Computed values

According to PET-OMat-S (machine-learned potential), the neutral K vacancy in cubic perovskite MgKF3 (pure-element reservoirs, 40-atom supercell) has a defect formation energy of 5.24 eV.
Experiment gives SnS2 (P-3m1) an ionisation energy of 6.54 eV. At the PBE+D3(BJ) level, a sheet of 2H-SnS2 [P-3m1] (1 layer) shows an ionization energy of 6.76 eV.
According to DFT-r2SCAN, the neutral Ga vacancy in GaInO3 [No. 161] (40-atom simulation cell) has a net spin moment of the cell of 3 μB and a largest spin moment on one atom of 0.522 μB.
According to PET-OMat-S (machine-learned potential), a sheet of Sn3S2Te3Se (remark: doubtful: the cell and its end members may not have kept one structure) has an energy of mixing from Sn3S2Se4 and Sn3S2Te4 as such sheets of -2.447 meV/atom.
At the DFT-PBE level, the AlYO3 (11-20) surface [No. 167] (film thickness 7.9 Å) (remark: doubtful: it includes the strain energy of another functional's geometry) shows a surface energy of 1.28 J/m2.
According to DFT (LDA), a F-for-O substitution in TiO2 [No. 152] (1 of 18 replaced) (remark: doubtful: it includes the strain energy of another functional's geometry) has a substitution energy of 0.91 eV.
According to MACE-MPA-0 (machine-learned potential), the CoFeO2 (110) surface [No. 123] (film thickness 4.2 Å) (remark: not the ground state) has a surface energy of 0.75 J/m2.
At the DFT-PBEsol level, PtPd3Sc4Sb4 [No. 215] shows a volume of 20.8 Å³/atom.
At the mBJ level, Ga2AlInO6 [Cm] shows a hole mass (harmonic mean over directions) of 4.259 m_e.
According to PET-OMat-S+D3(BJ) (machine-learned potential), BiSbSTe2 [No. 160] has a lowest optical phonon at the zone centre (negative if imaginary) of 48.42 cm⁻¹.
According to DFT (LDA), the NiCoSi4 (100) surface [No. 59] (film thickness 3.8 Å) (remark: doubtful: it includes the strain energy of another functional's geometry) has a surface energy of 1.84 J/m2.
At the PET-OMAD-S (machine-learned potential) level, ZrSiC2 [No. 186] shows a bulk modulus of 160 GPa.
According to DFT-PBEsol, the LiNbO3-type MgSiO3 (11-20) surface (film thickness 4.9 Å) has an electron affinity of 3.36 eV.
According to r2SCAN+D3(BJ), the neutral Se vacancy (site 3 of 3) in ordered InSe0.75S0.25 [No. 156] (pure-element reservoirs, 32-atom supercell) has a defect formation energy of 2.63 eV.
According to DFT-PBEsol, the neutral Al vacancy (14-fold site) in Al8Fe4Y [No. 139] (pure-element reservoirs, 26-atom supercell) has a defect formation energy of 2.56 eV.
According to r2SCAN+D3(BJ), a sheet of CuSnO2 [P4mm] (1 layer) (remark: doubtful) has a density of states within about 0.2 eV of the Fermi level of 0.230 states/eV per atom.
At the EAM (force field) level, TaW5 [P2/m] shows a volume of 16.1 Å³/atom.
According to DFT-PBE, an As-for-S substitution (site 1 of 5) in Hf3S5Se [No. 156] (1 of 20 replaced) (remark: doubtful: it includes the strain energy of another functional's geometry) has a substitution energy of 2.50 eV.
According to DFT-PBEsol, the Zn2Cu5 (001) surface [No. 12] (film thickness 17.5 Å) has a surface energy of 1.78 J/m2.
According to DFT-PBEsol, MgZn4S2O3 [Cm] has a shear modulus (Hill average) of 35.50 GPa, a Young's modulus (Hill average) of 95.71 GPa, a highest zone-centre vibration of the computed cell of 532.8 cm⁻¹, an energy of mixing from MgZn4O5 and MgZn4S5 in the Imm2 structure of 45.20 meV/atom, a Poisson's ratio (Hill average) of 0.348 and a longitudinal speed of sound in a polycrystal of 5.772 km/s.
At the DFT-PBE level, NiCoGeSi [No. 31] shows a lattice constant a of 3.266 Å, a lattice constant b of 5.310 Å, a lattice constant c of 5.875 Å, a density of 7.116 g/cm³, a mean distance to the nearest neighbour of 2.310 Å and a shortest distance between two atoms of 2.265 Å.
According to DFT (LDA), the GaIn2AsSb2 (11-20) surface [No. 156] (film thickness 4.5 Å) has an electron affinity of 3.86 eV.
According to PET-OMAD-S (machine-learned potential), PbInNa2 [No. 194] has a volume of 30.0 Å³/atom.
In the lab, GeBi2Te4 (R-3m) shows a band gap of 0.18 eV. At the DFT-HSE06 level, GeBi2Te4 [No. 166] shows a calculated smallest direct gap of 0.851 eV.
At the PBE+D3(BJ) level, BiSbSeTe2 [No. 1] shows a lattice constant a of 4.246 Å, a lattice constant b of 7.354 Å and a lattice constant c of 10.25 Å.
According to DFT-PBE, the L10 PtCo (101) surface [No. 123] (film thickness 10.9 Å) has a work function of 5.16 eV.
According to DFT-PBE, a sheet of WMoTe2S2 has an ionization energy of 4.97 eV.
At the DFT-PBE level, the VZr2N3 (10-10) surface [No. 164] (film thickness 5.4 Å) (remark: doubtful) shows an ionization energy of 2.88 eV.
At the vdW-DF-cx level, the Sn4Pd (001) surface [No. 68] (film thickness 9.6 Å) (remark: doubtful: the cells may differ in a second way, such as a distortion that only some of them made, so their differences needn't come from the stated change) shows a work function of 4.32 eV.
At the DFT (LDA) level, the (001) face of reidite (ZrSiO4) [No. 88] (film thickness 7.8 Å) shows an ionization energy of 7.75 eV.
At the DFT-PBEsol level, the (100) surface of ZrOSe [P4/nmm] (3.6 Å film) shows an electron affinity of 4.40 eV.
According to DFT-r2SCAN, the rock-salt TiC (001) surface (film thickness 4.3 Å) has a density of states within about 0.2 eV of the Fermi level of 0.147 states/eV per atom.